Computed values

gas-phase dissociative ionization e⁻ + BMeEt → BEt⁺ (rearranged) + CH3 + 2 e⁻; CCSD(T)//ωB97X-D3(BJ) (remark: not checked against measurements); thermochemical threshold energy at 0 K: 11.74 eV
β-phase Si3N4 (0001) surface with areal densities of 6.0 NH2/nm² and 6.0 NH/nm², band of the antisymmetric Si-N stretch of NH bonded to two Si (one mode per cell) at the reacting site before the step N-H* + Hf(NMe2)4 → N-Hf(NMe2)3* + HNMe2, in-plane cell area of 1.5 nm²; PBEsol; mean length of the stretching bonds: 1.718 Å